scalar-relativistic LDA gives an isolated pair of neutral He and Mo atoms (lowest electronic state found, relative to the separate atoms) (remark: not checked against measurements) an interaction potential at an internuclear distance of 0.07 Å of 9954.7 eV, an interaction potential at an internuclear distance of 0.1 Å of 5810.9 eV, an interaction potential at an internuclear distance of 0.125 Å of 4021.6 eV, an interaction potential at an internuclear distance of 0.15 Å of 2913.6 eV, an interaction potential at an internuclear distance of 0.2 Å of 1697.5 eV and an interaction potential at an internuclear distance of 0.25 Å of 1099.9 eV.

scalar-relativistic Hartree-Fock predicts that an isolated pair of neutral Zn and Au atoms (lowest electronic state found, relative to the separate atoms) (remark: not checked against measurements) has an interaction potential at an internuclear distance of 0.8 Å of 485.7 eV, an interaction potential at an internuclear distance of 0.9 Å of 298.7 eV, an interaction potential at an internuclear distance of 1 Å of 188.9 eV, an interaction potential at an internuclear distance of 1.1 Å of 122.2 eV, an interaction potential at an internuclear distance of 1.2 Å of 78.82 eV and an interaction potential at an internuclear distance of 1.3 Å of 50.42 eV.

scalar-relativistic MP2 predicts that an isolated pair of neutral Be and Hg atoms (lowest electronic state found, relative to the separate atoms) (remark: not checked against measurements) has an interaction potential at an internuclear distance of 0.15 Å of 9239.5 eV, an interaction potential at an internuclear distance of 0.2 Å of 5121.6 eV, an interaction potential at an internuclear distance of 0.3 Å of 2090.7 eV, an interaction potential at an internuclear distance of 0.35 Å of 1431.4 eV, an interaction potential at an internuclear distance of 0.4 Å of 1005.1 eV and an interaction potential at an internuclear distance of 0.45 Å of 724.6 eV.

scalar-relativistic PBE0 predicts that an isolated pair of neutral O and Re atoms (lowest electronic state found, relative to the separate atoms) (remark: not checked against measurements) has an interaction potential at an internuclear distance of 0.2 Å of 9375.9 eV, an interaction potential at an internuclear distance of 0.25 Å of 5749.6 eV, an interaction potential at an internuclear distance of 0.3 Å of 3729.1 eV, an interaction potential at an internuclear distance of 0.35 Å of 2484.7 eV, an interaction potential at an internuclear distance of 0.4 Å of 1709.1 eV and an interaction potential at an internuclear distance of 0.45 Å of 1212.7 eV.

scalar-relativistic CCSD(T) gives an isolated neutral Br–Os atom pair (lowest electronic state found, relative to the separated-atom limit) (remark: not checked against measurements) an interaction potential at an internuclear distance of 0.5 Å of 3138.0 eV, an interaction potential at an internuclear distance of 0.6 Å of 1639.7 eV, an interaction potential at an internuclear distance of 0.7 Å of 922.5 eV, an interaction potential at an internuclear distance of 0.8 Å of 552.3 eV, an interaction potential at an internuclear distance of 0.9 Å of 341.9 eV and an interaction potential at an internuclear distance of 1 Å of 214.6 eV.

scalar-relativistic PBE0 gives an isolated neutral Co–Au atom pair (lowest electronic state found, relative to the separated-atom limit) (remark: not checked against measurements) an interaction potential at an internuclear distance of 1.4 Å of 26.09 eV, an interaction potential at an internuclear distance of 1.5 Å of 16.11 eV, an interaction potential at an internuclear distance of 1.6 Å of 9.648 eV, an interaction potential at an internuclear distance of 1.8 Å of 2.458 eV, an interaction potential at an internuclear distance of 2 Å of -0.613 eV and an interaction potential at an internuclear distance of 2.2 Å of -1.716 eV.

scalar-relativistic PBE0 predicts that an isolated neutral Ne–Pb atom pair (lowest electronic state found, relative to the separated-atom limit) (remark: not checked against measurements) has an interaction potential at an internuclear distance of 0.25 Å of 7894.1 eV, an interaction potential at an internuclear distance of 0.3 Å of 5081.5 eV, an interaction potential at an internuclear distance of 0.35 Å of 3436.0 eV, an interaction potential at an internuclear distance of 0.4 Å of 2414.2 eV, an interaction potential at an internuclear distance of 0.45 Å of 1738.5 eV and an interaction potential at an internuclear distance of 0.5 Å of 1272.2 eV.

scalar-relativistic ωB97M-V gives an isolated neutral Nb–Pt atom pair (lowest electronic state found, relative to the separated-atom limit) (remark: not checked against measurements; lacks spin-orbit coupling, which matters here) an interaction potential at an internuclear distance of 1.1 Å of 146.8 eV, an interaction potential at an internuclear distance of 1.2 Å of 89.81 eV, an interaction potential at an internuclear distance of 1.3 Å of 54.27 eV, an interaction potential at an internuclear distance of 1.4 Å of 31.75 eV, an interaction potential at an internuclear distance of 1.5 Å of 17.65 eV and an interaction potential at an internuclear distance of 1.6 Å of 8.847 eV.

scalar-relativistic PBE0 predicts that an isolated neutral Y–Pd atom pair (lowest electronic state found, relative to the separated-atom limit) (remark: not checked against measurements) has an interaction potential at an internuclear distance of 1.3 Å of 43.85 eV, an interaction potential at an internuclear distance of 1.4 Å of 26.31 eV, an interaction potential at an internuclear distance of 1.5 Å of 15.11 eV, an interaction potential at an internuclear distance of 1.6 Å of 8.009 eV, an interaction potential at an internuclear distance of 1.8 Å of 0.760 eV and an interaction potential at an internuclear distance of 2 Å of -1.956 eV.

scalar-relativistic LDA gives an isolated pair of neutral Be and Ta atoms (lowest electronic state found, relative to the separate atoms) (remark: not checked against measurements; lacks spin-orbit coupling, which matters here) an interaction potential at an internuclear distance of 0.7 Å of 154.3 eV, an interaction potential at an internuclear distance of 0.8 Å of 92.97 eV, an interaction potential at an internuclear distance of 0.9 Å of 56.14 eV, an interaction potential at an internuclear distance of 1 Å of 33.99 eV, an interaction potential at an internuclear distance of 1.1 Å of 20.78 eV and an interaction potential at an internuclear distance of 1.2 Å of 12.96 eV.

scalar-relativistic r2SCAN gives an isolated neutral Ir–Pb atom pair (lowest electronic state found, relative to the separated-atom limit) (remark: not checked against measurements; lacks spin-orbit coupling, which matters here) an interaction potential at an internuclear distance of 2 Å of 0.220 eV, an interaction potential at an internuclear distance of 2.2 Å of -2.839 eV and an interaction potential at an internuclear distance of 2.4 Å of -3.664 eV.

scalar-relativistic LDA gives an isolated neutral In–W atom pair (lowest electronic state found, relative to the separated-atom limit) (remark: not checked against measurements) an interaction potential at an internuclear distance of 0.9 Å of 430.0 eV and an interaction potential at an internuclear distance of 1 Å of 268.7 eV.

scalar-relativistic LDA predicts that an isolated pair of neutral Ta atoms (lowest electronic state found, relative to the separate atoms) (remark: not checked against measurements) has an interaction potential at an internuclear distance of 0.9 Å of 428.9 eV and an interaction potential at an internuclear distance of 1 Å of 250.4 eV.

scalar-relativistic MP2 predicts that an isolated neutral Xe–Cs atom pair (lowest electronic state found, relative to the separated-atom limit) (remark: not checked against measurements) has an interaction potential at an internuclear distance of 1.5 Å of 72.92 eV, an interaction potential at an internuclear distance of 1.6 Å of 55.21 eV, an interaction potential at an internuclear distance of 1.8 Å of 31.14 eV, an interaction potential at an internuclear distance of 2 Å of 17.55 eV, an interaction potential at an internuclear distance of 2.2 Å of 9.937 eV and an interaction potential at an internuclear distance of 2.4 Å of 5.596 eV.

scalar-relativistic r2SCAN gives an isolated neutral Li–V atom pair (lowest electronic state found, relative to the separated-atom limit) (remark: not checked against measurements; r2SCAN's free V atom has a configuration that isn't the lowest in CCSD(T)) an interaction potential at an internuclear distance of 1.8 Å of 0.550 eV, an interaction potential at an internuclear distance of 2 Å of -0.178 eV and an interaction potential at an internuclear distance of 2.2 Å of -0.580 eV.

scalar-relativistic PBE0 gives an isolated neutral Cl–V atom pair (lowest electronic state found, relative to the separated-atom limit) (remark: not checked against measurements) an interaction potential at an internuclear distance of 0.5 Å of 831.0 eV, an interaction potential at an internuclear distance of 0.6 Å of 494.0 eV, an interaction potential at an internuclear distance of 0.7 Å of 304.0 eV, an interaction potential at an internuclear distance of 0.8 Å of 182.6 eV, an interaction potential at an internuclear distance of 0.9 Å of 110.6 eV and an interaction potential at an internuclear distance of 1 Å of 69.51 eV.